Q: What does r2SCAN ΔSCF on r2SCAN+rVV10 geometries give for a C atom (in C5H7O2; bonded to O and 2 C; one of 2 alike) of reacted acetylacetone (enol) (split into C5H7O2 (on Ga) and H (on O)) on hydroxylated β-Ga₂O₃(010) (5.8 terminal OH/nm², 5.8 bridging OH/nm²) (adsorbate coverage of 0.73 per nm²) (remark: not checked against measurements; other products may be lower)?
A: The carbon 1s core-level binding-energy shift relative to C bonded to O and 2 C in gaseous Hacac, C-O 1.25 Å, C-C 1.43 to 1.50 Å is -0.76 eV, the initial-state part of the C 1s shift (relative to C bonded to O and 2 C in gaseous Hacac, C-O 1.25 Å, C-C 1.43 to 1.50 Å) is 0.55 eV and the final-state (screening) part of the C 1s shift (relative to C bonded to O and 2 C in gaseous Hacac, C-O 1.25 Å, C-C 1.43 to 1.50 Å) is -1.31 eV.

Q: What does PBEsol ΔSCF on r2SCAN+rVV10 geometries give for a C atom (bonded to 3 H and C; one of 2 alike) of intact adsorbed acetylacetone (enol) on surface-hydroxylated m-ZrO₂(1̄11) (4.5 OH_br/nm²) (adsorbate coverage of 0.75 per nm²) (remark: not checked against measurements; at best metastable, as a reacted form is lower; a bond of the surface opens)?
A: The core-level C 1s binding-energy shift relative to C bonded to 3 H and C in gaseous Hacac, a mean over 2 such atoms is -1.30 eV.

Task: estimate the PBEsol ΔSCF on r2SCAN+rVV10 geometries result for a C atom (in C2H5Zn; bonded to 2 H, C and Zn) of the adsorbed product of the step ZnEt2 → ZnEt* + Et* on bare wurtzite ZnO(10-10) (coverage 0.75 per nm²) (remark: not checked against measurements; the product may have lower forms).
Answer: core-level binding-energy shift of C 1s with respect to C bonded to 2 H, C and Zn in ZnEt2 vapor -0.25 eV

Task: estimate the PBEsol ΔSCF on r2SCAN+rVV10 geometries result for a C atom (in C8H24N4Ta; bonded to 3 H and N; one of 8 alike) of the adsorbed product of the step O-H* + Ta(NMe2)5 → O-Ta(NMe2)4* + HNMe2 on hydroxylated hexagonal La2O3(0001), with 10.0 OH per nm² (coverage 0.83 per nm²) (remark: not checked against measurements; one of several forms of this termination; the surface is metastable, as it has a lower form; the product may have lower forms; a little less sure, as it converged slowly).
Answer: C 1s CLS relative to the C bound to 3 H and N in gas-phase PDMAT -1.35 eV

Task: estimate the RPBE ΔSCF on r2SCAN+rVV10 geometries result for a C atom (bonded to 3 H and C; one of 2 alike) of intact adsorbed acetone on clean c-TaN(100) with a distorted structure (adsorbate coverage of 0.65 per nm²) (remark: not checked against measurements; the thin slab distorts; the surface is metastable, as it has a lower form; the slab is probably too thin, so it may be 0.4 eV off).
Answer: core-level C 1s binding-energy shift (relative to C bonded to 3 H and C in gaseous acetone, after adding the adsorbate-free surface's work function) -3.13 eV

Task: estimate the PBEsol ΔSCF on r2SCAN+rVV10 geometries result for a C atom (in C5HF6O2; bonded to 3 F and C; one of 2 alike) of reacted hexafluoroacetylacetone (enol) (split into C5HF6O2 (on In and Zn) and H (on O)) on clean amorphous InGaZnO₄ surface (adsorbate coverage of 0.86 per nm²) (remark: not checked against measurements; one small patch, and a learned potential made the glass; other products may be lower; less sure, as electrons probably drifted into a level that the hole pulls down).
Answer: carbon 1s core-level shift relative to C bonded to 3 F and C in hexafluoroacetylacetone vapour, averaged over 2 such atoms -0.92 eV

Task: estimate the PBEsol ΔSCF on r2SCAN+rVV10 geometries result for a C atom (bonded to 3 H and C; one of 6 alike) of intact adsorbed W(NtBu)2(NMe2)2 on OH-terminated amorphous Al₂O₃ (7.2 OH nm⁻²) (adsorbate coverage of 0.45 per nm²) (remark: not checked against measurements; one small patch, and a learned potential made the glass; the surface is metastable, as it has a lower form; at best metastable, as a reacted form is lower).
Answer: core-level C 1s binding-energy shift (relative to C bonded to 3 H and C in gaseous W(NtBu)2(NMe2)2) 0.03 eV

Q: What does RPBE ΔSCF on r2SCAN+rVV10 geometries give for a C atom (in C4H10NSi; bonded to 2 H and Si, and to 2 Ti of the surface) of reacted SiMe2(NMe2)2 (split into C4H10NSi (on Ti), 2 × H (on Ti) and C2H6N (on Ti)) on pristine titanium (0001) substrate (adsorbate coverage of 0.84 per nm²) (remark: not checked against measurements; other products may be lower)?
A: The C 1s CLS (reference: C bonded to 3 H and Si in gaseous BDMADMS, adsorbate-free surface WF added) is -1.52 eV.

Task: estimate the PBEsol ΔSCF on r2SCAN+rVV10 geometries result for a C atom (bonded to 3 H and N) of intact adsorbed HNEtMe on pristine rhodium (111) substrate (adsorbate coverage of 1.01 per nm²) (remark: not checked against measurements).
Answer: core-level C 1s binding-energy shift (relative to C bonded to 3 H and N in gaseous HNEtMe, after adding the adsorbate-free surface's work function) -0.62 eV

Q: What does r2SCAN ΔSCF on r2SCAN+rVV10 geometries give for a C atom (in CHF2; bonded to H and 2 F, and to N of the surface) of reacted CF2 (turned into CHF2 (with H from the slab, on N)) on Si(100)(2×1) with 0.5 ML NH₂ and 0.5 ML H paired on each dimer, with NH₂ confined to one side of the row (adsorbate coverage of 0.85 per nm²) (remark: not checked against measurements; other products may be lower; less sure, as electrons probably drifted into a level that the hole pulls down)?
A: The XPS chemical shift of C 1s vs. C bonded to 2 F in CF₂(g) is -3.68 eV and the final-state relaxation contribution to the C 1s chemical shift from carbon bonded to 2 fluorine atoms in the free CF₂ molecule is -3.01 eV.

Task: estimate the PBEsol ΔSCF on r2SCAN+rVV10 geometries result for a C atom (in C4H12NSi; bonded to 3 H and C; one of 2 alike) of the adsorbed product of the step O-H* + SiH2(NEt2)2 → O-SiH2(NEt2)* + HNEt2 on hydroxylated (1̄11) facet of m-HfO₂ bearing 2.3 terminal and 2.3 bridging OH groups plus 2.3 adsorbed H₂O per nm² (adsorbate coverage of 0.76 per nm²) (remark: not checked against measurements; the product may have lower forms).
Answer: carbon 1s binding-energy shift relative to gas-phase SiH2[N(C2H5)2]2 C bonded to 3 H and C -0.48 eV

Task: estimate the r2SCAN ΔSCF on r2SCAN+rVV10 geometries result for a C atom (in C7H9O2Si; bonded to H and 2 C; one of 5 alike) of the adsorbed product of the step O-SiPh(OMe)2* + H2O → O-SiPh(OH)(OMe)* + MeOH (earlier: SiPh(OMe)3 binds at O-H and loses OMe as MeOH) on α-cristobalite SiO₂(101) with 4.9 Q³ silanols/nm² (adsorbate coverage of 0.61 per nm²) (remark: not checked against measurements; the product may have lower forms).
Answer: core-level C 1s binding-energy shift (relative to C bonded to H and 2 C in gaseous SiPh(OMe)3, a mean over 2 such atoms) 0.12 eV, initial-state part of the C 1s shift (relative to C bonded to H and 2 C in gaseous SiPh(OMe)3, a mean over 2 such atoms) 0.50 eV and final-state (screening) part of the C 1s shift (relative to C bonded to H and 2 C in gaseous SiPh(OMe)3, a mean over 2 such atoms) -0.38 eV